Calculated properties

* monoclinic HfO₂ (P2₁/c), nearest-neighbor Zr_Hf–Ti_Hf pair, charge -2, spin 1, about C1 symmetry, nucleus: O with 3 Hf at 2.09 to 2.18 Å and 1 Ti at 2.29 Å, 2.29 Å from the atom with the most spin: HSE06 hybrid DFT principal component of A(¹⁷O) with the smallest absolute value 0.87 MHz, ¹⁷O principal hyperfine coupling constant (middle by magnitude) 1.68 MHz, ¹⁷O HFC principal value A_ii (greatest in magnitude) 2.68 MHz, core-polarization contribution to the ¹⁷O isotropic hyperfine coupling constant 0.14 MHz
* monoclinic ZrO2 (P21/c), Ca on Zr's site next to Ti on Zr's site, charge -1, spin 1/2, about C1 symmetry, nucleus: O with 3 Zr at 2.16 to 2.20 Å and 1 O at 2.17 Å, with the most spin: HSE06 hybrid DFT (remark: this charge is never the stable one) principal component of A(¹⁷O) with the smallest absolute value 24.7 MHz, ¹⁷O principal hyperfine coupling constant (middle by magnitude) 25.5 MHz, ¹⁷O HFC principal value A_ii (greatest in magnitude) -256 MHz, core-polarization contribution to the ¹⁷O isotropic hyperfine coupling constant 80.8 MHz
* corundum (Al₂O₃), nearest-neighbor V_O–Ga_Al pair, charge +1, spin 1/2, about C1 symmetry, nucleus: O with 3 Al at 1.85 to 1.98 Å and 1 Ga at 2.03 Å, 2.03 Å from the atom with the most spin: HSE06 hybrid DFT (remark: this charge is never the stable one) principal component of A(¹⁷O) with the smallest absolute value -15.6 MHz, ¹⁷O principal hyperfine coupling constant (middle by magnitude) -15.7 MHz, ¹⁷O HFC principal value A_ii (greatest in magnitude) -38.3 MHz, core-polarization contribution to the ¹⁷O isotropic hyperfine coupling constant 5.84 MHz
* ordered Hf₀.₅Zr₀.₅O₂ (Pc), nearest-neighbor W_Hf–C_O pair, polar orthorhombic phase, Hf and Zr in alternate (001) planes, charge +1, spin 1/2, on the O site with 2 Hf and 1 Zr at a mean 2.11 Å, about C1 symmetry, nucleus: O with 1 W at 2.07 Å, 1 Hf at 2.08 Å and 1 Zr at 2.22 Å, 2.6 Å from the atom with the most spin: HSE06 hybrid DFT (remark: this charge is never the stable one) principal component of A(¹⁷O) with the smallest absolute value 0.25 MHz, ¹⁷O principal hyperfine coupling constant (middle by magnitude) 0.77 MHz, ¹⁷O HFC principal value A_ii (greatest in magnitude) -34.3 MHz, core-polarization contribution to the ¹⁷O isotropic hyperfine coupling constant 9.22 MHz